Simulation summary

Calculations on Ca₄MgAg (P4/mmm) with r2SCAN yield an absorption of a small sphere in water (400 to 700 nm) of 57 μm²/μm³ and an absorption of a small sphere in water (700 to 1350 nm) of 4.7 μm²/μm³.